ZnSe grown at 1000 °C (anion share 0.95) with Li at a doping level of 10^17.7 cm⁻³ | HSE (33% exact exchange) defect and phase energies in mass action | supersaturation in energy terms: -0.719 eV
crystal of GaAs with zinc doping of 10^17.4 per cm³, thermally annealed at 400 °C following 700 °C growth at anion share 0.38 under hydrogen at 10^−1 bar | HSE (33% exact exchange) defect and phase energies with PBEsol corrections in mass action | supersaturation in energy terms: -0.873 eV
crystal of InP with zinc doping of 10^18.3 per cm³, thermally annealed at 475 °C following 475 °C growth at anion share 0.33 under hydrogen at 10^−1 bar | HSE (33% exact exchange) defect and phase energies in mass action | supersaturation in energy terms: 0.0163 eV